Computed values

r2SCAN predicts that Ni1 Pt2 Sn3 Y3 [#189] has an electrons per atom (filled shells, Sn 5s) of 1.4, a band centre from the Fermi level (filled shells, Sn 5s) of -7.92 eV, an electrons per atom (filled shells, Sn 5p) of 2.9 and a band centre from the Fermi level (filled shells, Sn 5p) of -3.13 eV.
r2SCAN predicts that Fe1 Te4 V2 [#12] has an electrons per atom (filled shells, Fe 3d) of 6.5, a band centre from the Fermi level (filled shells, Fe 3d) of -3.72 eV, an electrons per atom (filled shells, V 3d) of 3.9, a band centre from the Fermi level (filled shells, V 3d) of -1.80 eV, an electrons per atom (filled shells, Te 5s) of 1.8 and a band centre from the Fermi level (filled shells, Te 5s) of -11.71 eV.
r2SCAN+rVV10 predicts that La4GaPS2 [P2/m] has an electrons per atom (filled shells, La 5d) of 2.0, an electrons per atom (filled shells, La 4f) of 0.1, a band centre from the Fermi level (filled shells, La 4f) of -2.06 eV, an electrons per atom (filled shells, Ga 4s) of 1.2, a band centre from the Fermi level (filled shells, Ga 4s) of -5.40 eV and an electrons per atom (filled shells, Ga 4p) of 2.1.
r2SCAN+U predicts that MgNiGa4O8 [R3m] has an electrons per atom (filled shells, Ni 3d) of 8.2, a band centre from the valence band top (filled shells, Ni 3d) of -2.21 eV, an electrons per atom (filled shells, Ga 4s) of 0.5, a band centre from the valence band top (filled shells, Ga 4s) of -6.29 eV, an electrons per atom (filled shells, Ga 4p) of 0.7 and a band centre from the valence band top (filled shells, Ga 4p) of -4.30 eV.
r2SCAN predicts that La2Rh4Bi3 [Cmce] has an electrons per atom (filled shells, Bi 6s) of 1.6, a band centre from the Fermi level (filled shells, Bi 6s) of -11.67 eV, an electrons per atom (filled shells, Bi 6p) of 3.2 and a band centre from the Fermi level (filled shells, Bi 6p) of -3.75 eV.
r2SCAN+rVV10 predicts that C2H3N3OS [#2] has an electrons per atom (filled shells, N 2p) of 3.7, a band centre from the valence band top (filled shells, N 2p) of -5.98 eV, an electrons per atom (filled shells, S 3p) of 3.9 and a band centre from the valence band top (filled shells, S 3p) of -3.86 eV.
r2SCAN gives Sr2CoPdAs4 [Amm2] an electrons per atom (filled shells, As 4p) of 3.9 and a band centre from the Fermi level (filled shells, As 4p) of -3.35 eV.
r2SCAN gives Al9 La2 Pd3 [#15] an electrons per atom (filled shells, La 5d) of 2.7, a band centre from the Fermi level (filled shells, La 5d) of -2.84 eV, an electrons per atom (filled shells, La 4f) of 0.1, a band centre from the Fermi level (filled shells, La 4f) of -2.40 eV, an electrons per atom (filled shells, Pd 4d) of 9.2 and a band centre from the Fermi level (filled shells, Pd 4d) of -4.64 eV.
r2SCAN predicts that Ti4MoNi3 [Pmmm] has an electrons per atom (filled shells, Ti 3d) of 2.9, a band centre from the Fermi level (filled shells, Ti 3d) of -2.09 eV, an electrons per atom (filled shells, Mo 4d) of 5.7, a band centre from the Fermi level (filled shells, Mo 4d) of -1.98 eV, an electrons per atom (filled shells, Ni 3d) of 8.8 and a band centre from the Fermi level (filled shells, Ni 3d) of -2.56 eV.
r2SCAN+U predicts that Cs1 F3 Mn1 O3 P1 [#4] has an electrons per atom (filled shells, O 2p) of 5.1, a band centre from the valence band top (filled shells, O 2p) of -3.24 eV, an electrons per atom (filled shells, F 2p) of 5.6 and a band centre from the valence band top (filled shells, F 2p) of -3.89 eV.
r2SCAN gives Cu1 Ge2 Ta1 [#129] an electrons per atom (filled shells, Ta 5d) of 4.3, a band centre from the Fermi level (filled shells, Ta 5d) of -3.15 eV, an electrons per atom (filled shells, Cu 3d) of 9.7, a band centre from the Fermi level (filled shells, Cu 3d) of -3.96 eV, an electrons per atom (filled shells, Ge 4s) of 1.3 and a band centre from the Fermi level (filled shells, Ge 4s) of -9.79 eV.
r2SCAN+rVV10 gives Br6 Pd1 Zn1 [#12] an electrons per atom (filled shells, Zn 3d) of 10, a band centre from the valence band top (filled shells, Zn 3d) of -5.75 eV, an electrons per atom (filled shells, Pd 4d) of 8.5, a band centre from the valence band top (filled shells, Pd 4d) of -3.58 eV, an electrons per atom (filled shells, Br 4p) of 5.3 and a band centre from the valence band top (filled shells, Br 4p) of -1.81 eV.
r2SCAN gives Na8 O18 Si6 Sn1 [#166] an electrons per atom (filled shells, Sn 5s) of 0.6, a band centre from the valence band top (filled shells, Sn 5s) of -7.03 eV, an electrons per atom (filled shells, Sn 5p) of 0.9, a band centre from the valence band top (filled shells, Sn 5p) of -4.36 eV, an electrons per atom (filled shells, Si 3p) of 0.9 and a band centre from the valence band top (filled shells, Si 3p) of -4.10 eV.
r2SCAN predicts that Y7Ir2Te2 [Imm2] has an electrons per atom (filled shells, Te 5p) of 4.5 and a band centre from the Fermi level (filled shells, Te 5p) of -4.00 eV.
r2SCAN gives In4 La1 Rh2 Sr1 [#38] an electrons per atom (filled shells, La 5d) of 2.1, a band centre from the Fermi level (filled shells, La 5d) of -2.59 eV, an electrons per atom (filled shells, La 4f) of 0.2, a band centre from the Fermi level (filled shells, La 4f) of -1.69 eV, an electrons per atom (filled shells, Rh 4d) of 8.5 and a band centre from the Fermi level (filled shells, Rh 4d) of -2.20 eV.
r2SCAN gives Ca6 Ga1 Zn1 [#139] an electrons per atom (filled shells, Zn 3d) of 10, a band centre from the Fermi level (filled shells, Zn 3d) of -7.25 eV, an electrons per atom (filled shells, Ga 4s) of 1.7, a band centre from the Fermi level (filled shells, Ga 4s) of -5.75 eV, an electrons per atom (filled shells, Ga 4p) of 3.6 and a band centre from the Fermi level (filled shells, Ga 4p) of -1.19 eV.
r2SCAN gives Bi5 O12 Os2 [#12] an electrons per atom (filled shells, Bi 6s) of 1.8, a band centre from the valence band top (filled shells, Bi 6s) of -9.69 eV, an electrons per atom (filled shells, Bi 6p) of 1.3, a band centre from the valence band top (filled shells, Bi 6p) of -5.23 eV, an electrons per atom (filled shells, Os 5d) of 5.6 and a band centre from the valence band top (filled shells, Os 5d) of -4.74 eV.
r2SCAN gives ordered Mg0.9375Zn0.0625O [#123] an electrons per atom (filled shells, Zn 3d) of 9.9, a band centre from the valence band top (filled shells, Zn 3d) of -4.25 eV, an electrons per atom (filled shells, O 2p) of 5.5 and a band centre from the valence band top (filled shells, O 2p) of -2.11 eV.
r2SCAN predicts that As1 In2 Pt8 [#123] has an electrons per atom (filled shells, Pt 5d) of 9.0, a band centre from the Fermi level (filled shells, Pt 5d) of -3.15 eV, an electrons per atom (filled shells, In 5s) of 1.1, a band centre from the Fermi level (filled shells, In 5s) of -6.58 eV, an electrons per atom (filled shells, In 5p) of 2.1 and a band centre from the Fermi level (filled shells, In 5p) of -4.66 eV.
r2SCAN+rVV10 predicts that C14H10Ag2N2O9 [#15] has an electrons per atom (filled shells, Ag 4d) of 9.8, a band centre from the valence band top (filled shells, Ag 4d) of -1.74 eV, an electrons per atom (filled shells, C 2p) of 2.6, a band centre from the valence band top (filled shells, C 2p) of -4.75 eV, an electrons per atom (filled shells, O 2p) of 4.6 and a band centre from the valence band top (filled shells, O 2p) of -3.57 eV.
r2SCAN gives Ca1 La4 Zn5 [#123] an electrons per atom (filled shells, La 5d) of 2.7, a band centre from the Fermi level (filled shells, La 5d) of -1.56 eV, an electrons per atom (filled shells, La 4f) of 0.2, a band centre from the Fermi level (filled shells, La 4f) of -0.94 eV, an electrons per atom (filled shells, Zn 3d) of 10 and a band centre from the Fermi level (filled shells, Zn 3d) of -7.19 eV.
r2SCAN predicts that ScZrCSe [P-3m1] has an electrons per atom (filled shells, Sc 3d) of 1.7, a band centre from the Fermi level (filled shells, Sc 3d) of -3.05 eV, an electrons per atom (filled shells, Zr 4d) of 2.9, a band centre from the Fermi level (filled shells, Zr 4d) of -3.41 eV, an electrons per atom (filled shells, C 2p) of 3.4 and a band centre from the Fermi level (filled shells, C 2p) of -2.78 eV.
r2SCAN+rVV10 predicts that C16H16S8 [#14] has an electrons per atom (filled shells, C 2p) of 3.2, an electrons per atom (filled shells, H 1s) of 0.7, a band centre from the valence band top (filled shells, H 1s) of -5.92 eV, an electrons per atom (filled shells, S 3p) of 4.0 and a band centre from the valence band top (filled shells, S 3p) of -3.71 eV.
r2SCAN predicts that Au5 Mg6 Rh1 [#65] has an electrons per atom (filled shells, Rh 4d) of 9.0, a band centre from the Fermi level (filled shells, Rh 4d) of -1.91 eV, an electrons per atom (filled shells, Au 5d) of 9.8 and a band centre from the Fermi level (filled shells, Au 5d) of -5.11 eV.
r2SCAN+rVV10 gives In3ZrF7 [P1] an electrons per atom (filled shells, F 2p) of 5.5 and a band centre from the valence band top (filled shells, F 2p) of -5.40 eV.
r2SCAN predicts that ordered YTe0.25S0.75 [#194] has an electrons per atom (filled shells, Y 4d) of 2.2, an electrons per atom (filled shells, Te 5s) of 1.6, a band centre from the Fermi level (filled shells, Te 5s) of -12.45 eV, an electrons per atom (filled shells, Te 5p) of 4.5, a band centre from the Fermi level (filled shells, Te 5p) of -4.06 eV and an electrons per atom (filled shells, S 3p) of 4.6.
r2SCAN gives AlNb3(AsO4)6 [R3] an electrons per atom (filled shells, Al 3p) of 0.7, a band centre from the valence band top (filled shells, Al 3p) of -4.47 eV, an electrons per atom (filled shells, Nb 4d) of 2.5, a band centre from the valence band top (filled shells, Nb 4d) of -4.05 eV, an electrons per atom (filled shells, As 4s) of 0.5 and a band centre from the valence band top (filled shells, As 4s) of -8.74 eV.
r2SCAN predicts that In2 Pd1 Pt1 [#225] has an electrons per atom (filled shells, In 5p) of 2.1 and a band centre from the Fermi level (filled shells, In 5p) of -4.30 eV.
r2SCAN+U gives Br2 Cu3 O4 Sr2 [#139] an electrons per atom (filled shells, Cu 3d) of 9.2, a band centre from the valence band top (filled shells, Cu 3d) of -4.12 eV, an electrons per atom (filled shells, O 2p) of 5.3, a band centre from the valence band top (filled shells, O 2p) of -3.25 eV, an electrons per atom (filled shells, Br 4p) of 5.7 and a band centre from the valence band top (filled shells, Br 4p) of -2.89 eV.
r2SCAN gives Ge1 Li2 O4 Rb2 [#2] an electrons per atom (filled shells, Rb 4p) of 6.0, a band centre from the valence band top (filled shells, Rb 4p) of -9.55 eV, an electrons per atom (filled shells, Ge 4s) of 0.6, a band centre from the valence band top (filled shells, Ge 4s) of -5.85 eV, an electrons per atom (filled shells, Ge 4p) of 1.0 and a band centre from the valence band top (filled shells, Ge 4p) of -3.03 eV.
r2SCAN+rVV10 gives As4 Ba3 Nb1 [#62] an electrons per atom (filled shells, As 4p) of 4.2 and a band centre from the Fermi level (filled shells, As 4p) of -2.15 eV.
r2SCAN gives PtCu3 [I4/mmm] an electrons per atom (filled shells, Pt 5d) of 9.3, a band centre from the Fermi level (filled shells, Pt 5d) of -3.29 eV, an electrons per atom (filled shells, Cu 3d) of 9.8 and a band centre from the Fermi level (filled shells, Cu 3d) of -2.66 eV.